Simulation summary

We ran PBE0-D3(BJ)//ωB97X-D3(BJ) on the gas-phase dissociative electron attachment e⁻ + HfCpMe → HfMe + Cp⁻ (remark: not checked against measurements) and found that its thermochemical onset at 0 K is 2.65 eV.
When an ordered monolayer of the carboxylic acid C13H23F3O2 (R-COOH → RCOO* + H*, R = 12,12,12-trifluorododecyl, H* on a surface anion) on unmodified HfO2(-111) in the monoclinic phase (molecular coverage 2.29 nm⁻², 1 per periodic cell) is calculated with BEEF-vdW on rev-vdW-DF2 geometries (remark: this kind of calculation missed its lab check; such changes were mostly too negative), the work function shift relative to the uncoated surface, from the vacuum potential step in the absence of band bending is -1.08 eV.
We ran rev-vdW-DF2 on NH3/Pt(111) (supercell area of 1.29 nm²) (remark: at best metastable in rev-vdW-DF2) and found that its electron work function at a surface coverage of 6.2 nm⁻² is 2.47 eV and its mean atoms-in-molecules (Bader) net charge per adsorbate at 6.2 per square nanometre is 0.09 e.
We ran transition-state theory on r2SCAN+rVV10 on one HCl molecule in hydrogenated amorphous Si network (H12Si108) in which 10% of the atoms are H (site: one cell's bottleneck, ring: 16 Si, center to nearest atom of undisturbed glass: 1.29 Å, shortest contact: H–H 1.34 Å) (remark: not checked against measurements; a learned potential made the glass; for the intact gas, which may also react with the glass; uncertain by an order of magnitude or more; a real film may be far more permeable) and found that its log10 P at 25 °C for that cell (dilute-gas permeability P in mol/(m·s·Pa)) is -48.1, its log10 P at 200 °C for that cell (dilute-gas permeability P in mol/(m·s·Pa)) is -36.1 and its log10 P at 400 °C for that cell (dilute-gas permeability P in mol/(m·s·Pa)) is -30.0.
We ran rev-vdW-DF2 on the loss of one Cl atom from adsorbed SiCl3 to the Mo(110) surface, leaving SiCl2* and Cl* (remark: not checked against measurements) and found that its surface reaction energy ΔE, each adsorbate in its own cell is -0.94 eV.
We ran r2SCAN+rVV10 on rescaled PBEsol geometries on the step running along the [1-10] direction on the (110) facet of nickel monoaluminide [Pm-3m, no. 221] ((4 4 -1) vicinal model, 11.4 Å terrace width, non-reconstructed one-layer step, energetically preferred edge termination in PBEsol halfway between the chemical potential limits, 7-coordinate Al as its lowest-coordinated atom, aluminum surplus of 0.5 atoms per edge repeat referenced to crystal and terraces) (remark: such dipoles came out smaller than the few measured ones) and found that its electric dipole moment of one repeat length of step (positive for work function change ΔΦ < 0) is 0.226 D.
When an unsupported (101) nanosheet comprising 6 cationic layers of t-HfO2 (P42/nmc) (indexed using lattice constants 3.6 × 3.6 × 5.2 Å, uncoated, 1 V_O and 2 Hf-site Nd per lateral cell of 45 Å², dopants confined to the second cation plane from the top) is calculated with r2SCAN+rVV10 (remark: not checked against measurements; the doped film is only metastable), the solution energy (taking up hexagonal Nd2O3 and giving off monoclinic HfO2) is -0.528 eV per Nd and the change in vacuum-level discontinuity on dopant incorporation (surface near the dopants minus remote surface) is -1.35 eV.
We ran ωB97M-V//ωB97X-D3(BJ) on GeH2FCl → GeH2Cl + F (gas phase) (remark: not checked against measurements) and found that its ΔE_diss(0 K) is 5.35 eV.
We ran LAK on r2SCAN geometries on a Ga atom (bonded to 4 O; 3.89 Å from the defect) at an O vacancy holding two H (charge +2; as one H on metal and a hydroxyl; the missing O was bonded to 1 Ga and 3 Zn; nearest metals Zn at 1.8 Å, Zn at 1.9 Å, Zn at 2.1 Å, Ga at 2.4 Å and In at 3.4 Å) in amorphous multicomponent oxide with In, Ga and Zn cations in a mole ratio of 1:2:1 (remark: such values missed their lab check; a learned potential made the glass) and found that its nuclear quadrupole coupling constant C_Q of ⁷¹Ga is 13.1 MHz.
When Si3Ge (P-4m2) doped with antimony to 7.5×10²⁰ cm⁻³ (6.25% of the germanium sites) (neutral dopants arranged periodically in an ordered alloy, fixed undoped r2SCAN cell, without spin-orbit interaction) is calculated with r²SCAN (remark: the same calculation in HSE06 missed its lab check), the optical effective mass along the c axis (undoped host, rigid bands, same electron concentration) is 0.426 m_0 and the optical effective mass normal to c of the undoped host at the same electron density in the rigid-band approximation is 0.453 m_0.
When a dangling bond on an N atom bonded to three Ga, near Si3N4/polar-GaN interfaces (0.9 Å into the GaN from interface 2, the N face, (000-1), of GaN against Si3N4, total charge 0, reaction: N-H + H′2 → N-H′ + HH′) is calculated with HSE06 (remark: one path at one site in one model; not checked against measurements), the IS energy vs. isolated neutral passivated site + H2(g) is 0.21 eV and the E_final − [E(isolated neutral passivated site) + E(H2, gas)] is 0.89 eV.
We ran HSE06 on r2SCAN geometries on an O atom (bonded to 1 In and 2 Zn at 1.86 to 2.04 Å) in a-InZnO (In:Zn = 5:1) (quenched sample no. 2, free of defects) (remark: such values missed their lab check; a learned potential made the glass) and found that its nuclear quadrupole coupling constant C_Q of ¹⁷O is 5.19 MHz.
When a shorted TiC/KNbO3/TiC ferroelectric capacitor (tetragonal P4mm film, all layers (001)-oriented) (16 cation planes thick, ending in NbO2 below and KO above, rock-salt TiC strained to fit the film, abrupt single-domain model, polarized away from the top interface, at the interface that the polarization points toward) is calculated with r2SCAN+rVV10 (remark: not checked against measurements; the electrode is strained by up to 8.1%), the number of contacts from film Nb to electrode Ti, normalized by interface area is 25.4 per nm², the shortest distance from a film niobium atom to an electrode titanium atom is 2.99 Å and the avg. contact length, film Nb to electrode Ti is 3.00 Å.
We ran r²SCAN on an O vacancy in a stack of amorphous ZrO2 between TiN(001) electrodes (2.3 Å from the electrode's outer plane at interface 2, at a site bonded to 1 Ti + 3 Zr, 8.6×10¹³ per cm²) (remark: one site in one model; the defect moves or rebonds away from this site; another form of the defect shifts it differently; includes a wider rearrangement of the stack; the oxide holds a little charge at the Fermi level; only its sign was checked against measurements) and found that its ΔΦB,n (> 0 when the effective work function increases) is -0.28 eV.
When the 180° DW on (31-40) in wurtzite-type CdSe (kinked IDB*, kink spacing 3½ cells, migrating by kink motion) is calculated with r2SCAN+rVV10 (remark: not checked against measurements), the domain wall formation energy per unit area is 119.6 mJ/m², the Ea for one-step motion of the whole domain wall, per unit area is 44.3 mJ/m², the electric field that suppresses the barrier to collective motion of the entire domain wall at 0 K is 17 MV/cm and the ΔP across the domain wall is 98.0 μC cm⁻².
We ran PBE0-D3(BJ) on the gas-phase reaction In(OtBu) → In(OH) + Me2C=CH2 (remark: not checked against measurements) and found that its enthalpy of activation, ΔH‡, at T = 298 K for one step is 250.0 kJ mol⁻¹ and its ΔS‡ (298 K, 1 bar), one step is 9 J/(mol K).
When wurtzite Al0.83Sc0.17N alloyed with Lu at 4.17% of the cation sites (no applied stress, one SQS realization with cell contents Al38Sc8Lu2N48, uniformly poled (one domain)) is calculated with LDA (remark: not checked against measurements), the stress-form piezoelectric constant (e33) is 2.17 C/m2, the stress-form piezoelectric constant (e31) is -0.74 C/m2, the stress-form piezoelectric constant (e15) is -0.33 C/m2 and the piezoelectric stress constant e31,f of a clamped thin film is -1.87 C/m2.
When Te solute atom at an N lattice site near the I1 SF on (0001) of gallium nitride [P63mc, no. 186] (charge state +1) is calculated with r²SCAN (remark: not checked against measurements), the dopant segregation energy at the site closest to the fault plane, taken from the side of the polar fault with the lower dopant energy, negative values meaning segregation is favored is 0.004 eV and the minimum segregation energy over sites near the planar fault, for the side of the polar fault on which the defect has the lower energy, negative if bound to the fault is -0.050 eV.
When D513 Cu2Al3(11-20) roughened by a half-monolayer strip of its own atoms between two straight steps (steps about 14.2 Å apart, 142 Å² surface cell) is calculated with LAK + Boltzmann transport (remark: the same calculation in r2SCAN missed its lab check on pure metals), the surface diffuseness 1 − p (0 = fully specular) is 0.620, the (ρ_film − ρ0)·t/2 for a thick film with two identical surfaces, averaged over current directions is 17.63 μΩ cm nm, the thickness times the resistivity added by one surface of a thick film, for [0001] current running along the steps is 21.30 μΩ cm nm and the thick-film resistivity increase times thickness per surface for current along [1-100], perpendicular to the steps is 13.92 μΩ cm nm.
When one Ir atom on a substrate-free 1H-TaS2 single layer with an isolated S vacancy in the upper atomic plane of S (activated state for permeation through the membrane) is calculated with rev-vdW-DF2, the out-of-plane position relative to the sheet center plane is 0.56 Å, the electrons lost by Ir according to Bader charge analysis is -0.28 e, the μ_Ir (Hirshfeld) is 0.00 μB, the net spin moment is 0 μB, the nearest-neighbor Ir–S distance is 2.30 Å and the nearest-neighbor Ir–Ta distance is 2.60 Å.
When the point defect Cl_As in gallium arsenide (charge +1, spin 1/2, about C3v symmetry, nucleus: As with 4 Ga at 2.44 to 2.46 Å, 2.46 Å from the atom with the most spin, mean of 3 alike) is calculated with PBEsol on HSE06 geometries (remark: this charge is never the stable one), the arsenic-75 quadrupolar coupling constant CQ is -13.5 MHz and the ∫(ρ↑ − ρ↓) dV over the atom's Voronoi cell is 0.046 electrons.
When the H_i–Va_Cu center in cuprite (cuprous oxide) (charge 0, atom: O with 3 Cu at 1.85 Å, 1.3 Å from the defect) is calculated with PBEsol ΔSCF on r2SCAN geometries (remark: such values missed their lab check), the ΔBE(O 1s) vs. defect-free bulk is -0.69 eV.
We ran RPBE on rescaled rev-vdW-DF2 geometries on inward diffusion of O at the ferromagnetic Co(0001) surface (2.1 O/nm², most stable site at depth ≤ 2.15 Å → most stable site at 2.15–4.3 Å depth) and found that its overall ΔE‡ (no ZPE correction) is 1.59 eV.
We ran r2SCAN+rVV10 on Hf0.5Zr0.5O2:Pb (Pca2₁, 6.25% cation-site substitution, 3.12% of O sites vacant for charge balance) (fully relaxed Hf15Zr15Pb2O62 supercell, one special quasi-random structure) and found that its average clamped static dielectric constant is 23.8, its εaa(0) at fixed strain, a being the long axis is 21.7, its ε22(0), electronic plus ionic, at fixed strain is 24.2 and its κ along the polar axis c (static, fixed strain) is 25.7.